Formula  Space group  System  Theory  Remark  Result
Ir  Fm-3m  isolated 1.09 nm thick (110) slab, 8 layers of atoms, upper face decorated with ordered fluorine adatoms (9.5 nm⁻²), J ∥ [1-10], T = 300 K, decomposed by projected weight in spheres around the atoms  r2SCAN  magnetic here, unlike the bulk, perhaps spuriously; functionals differ widely on its moments  layer-resolved ballistic conductance fraction (layer 6 from the top) 9.3 %; layer-resolved ballistic conductance fraction (layer 7 from the top) 13.8 %; layer-resolved ballistic conductance fraction (layer 8 from the top) 16.2 %
CoSi2  Fm-3m  isolated 1.23 nm thick (111) slab, 12 atomic layers thick, terminated on each side by Si 0.77 Å above the next Co plane before relaxation, ordered top-side N adsorption at 8.2×10¹⁴ atoms/cm², [10-1] transport at 300 K, resolved by projection onto atom-centered spheres  r2SCAN  the adsorbed layer is unstable against desorbing as molecules  relative contribution of atomic layer 12 from the top (silicon) to the ballistic conductance 4.5 %
Mo  Im-3m  free-standing 1.12 nm thick (110) film, 5 atomic layers, 300 K, current along [1-1-1], by projection on atomic spheres  r2SCAN  -  layer-resolved ballistic conductance fraction (layer 1 from the top) 27.5 %; layer-resolved ballistic conductance fraction (layer 2 from the top) 14.3 %; layer-resolved ballistic conductance fraction (layer 3 from the top) 16.3 %
Rh  Fm-3m  isolated 1.32 nm thick (111) slab, 6 monolayers, 300 K, transport along [10-1], projected onto atomic spheres  r2SCAN  magnetic here, unlike the bulk, perhaps spuriously; functionals differ widely on its moments  layer-resolved ballistic conductance fraction (layer 1 from the top) 18.1 %; layer-resolved ballistic conductance fraction (layer 2 from the top) 17.1 %; layer-resolved ballistic conductance fraction (layer 3 from the top) 14.8 %
Cu  Fm-3m  free-standing 5.01 nm thick (100) film, 28 atomic layers, 300 K, current along [011], by projection on atomic spheres  r2SCAN  -  layer-resolved ballistic conductance fraction (layer 1 from the top) 3.3 %; layer-resolved ballistic conductance fraction (layer 2 from the top) 3.5 %; layer-resolved ballistic conductance fraction (layer 3 from the top) 3.6 %; layer-resolved ballistic conductance fraction (layer 4 from the top) 3.7 %; layer-resolved ballistic conductance fraction (layer 5 from the top) 3.6 %; layer-resolved ballistic conductance fraction (layer 6 from the top) 3.6 %
MoSi2  I4/mmm  free-standing 0.78 nm thick (001) film, 6 atomic layers, both faces Si-terminated and cut 1.29 Å above the next Mo layer, with 9.7 F atoms/nm² adsorbed in an ordered layer on the top face, 300 K, current along [010], by projection on atomic spheres  r2SCAN  -  relative contribution of atomic layer 6 from the top (silicon) to the ballistic conductance 9.2 %
NiSi  Pnma  free-standing 0.77 nm thick (100) film, 12 atomic layers, both faces Si-terminated and cut 0.87 Å above the next Ni layer, with 5.4 F atoms/nm² adsorbed in an ordered layer on the top face, 300 K, current along [010], by projection on atomic spheres  r2SCAN  -  relative contribution of atomic layer 12 from the top (silicon) to the ballistic conductance 3.8 %